| Formula | System | Theory | Remark | Stable charge across the gap of amorphous InGaZnO4 [e] |
|---|---|---|---|---|
| substitutional Ga on an Al site near the amorphous Al2O3/amorphous InGaZnO4 interface | 0.4 Å into the amorphous Al2O3 from interface 2, at a site bonded to 4 O | HISS | one site in one model; shallow levels aren't counted | 0.00 |